Simulation summary

- 3C-SiC (space group F-43m), Zn on C's site, charge +1, 3 unpaired electrons, no free-carrier scattering, 1e20 defects/cm³: PBEsol (partly with r2SCAN force constants) + T-matrix and Boltzmann transport (remark: the same calculation in r2SCAN missed its lab check on dopants that give free carriers; the defect's scattering is probably a little low; leaves out scattering by the defect's spin or reorientation; may not be converged in the phonon mesh; from a small supercell, whose images affect the defect strongly) phonon thermal conductivity k_ph at room temperature for a Casimir length of 20 nm 28.2 W/m-K, phonon thermal conductivity k_ph at room temperature for a Casimir length of 100 nm 59.5 W/m-K, phonon thermal conductivity k_ph at room temperature for a Casimir length of 1000 nm 95.8 W/m-K